Calculated properties

| crystal | space group | case | method | remark | result |
|---|---|---|---|---|---|
| (101̄0) 6H-perovskite Ru₂CaBa₃O₉ surface | - | top layer 2 Ba (out of Ba₂Ru₂), then 2 O, 2 O, 2 Ru (out of Ba₂Ru₂) and 4 O | r²SCAN | - | Δz of surface Ba (positive away from the slab center) -0.26 angstrom |
| (0001) Ta₂Ba₄O₉ surface | P6₃/m | top layer half a layer of Ba, then 3 O | r²SCAN | - | surface energy 0.66 J/m2 |
| IrF₄ | Fdd2 | neutral V_F, Wyck. 16b, frac. coords. 0.12 0.42 0.72, F-rich environment | r²SCAN | - | ΔE_f 3.14 eV |
| MgCaBaAsP | Cmc2₁ | Al_Mg | HSE | further charges may be stable | (0/+) CTL above the VBM 1.29 eV; (0/+) CTL below the CBM 0.02 eV |
| (001) HfS₃ surface | P2₁/m | top layer 2 S, then Hf | r²SCAN+rVV10 | - | Δz of surface S (positive away from the slab center) 0.00 angstrom |
| ScAlO3 perovskite | Pnma | O vacancy, site 8d at 0.19 0.56 0.69 | r²SCAN with HSE06 band edges | - | PL FWHM (300 K, hole capture, initial charge +1) 0.71 eV |
| orthorhombic Ba2SiO4 | Pnma | neutral Ba vacancy, site 4c at 0.34 0.25 0.92, Ba-rich | r²SCAN | - | E_f (unrelaxed) 10.36 eV; variation of the total magnetic moment 1.9 μ_B |
| La₂O₂Se | P3̄m1 | Se_O | r²SCAN with HSE06 band edges | - | (0/+) CTL above the VBM 0.50 eV; (0/+) CTL below the CBM 2.88 eV; (−/0) CTL above the VBM 3.05 eV; (−/0) CTL below the CBM 0.33 eV |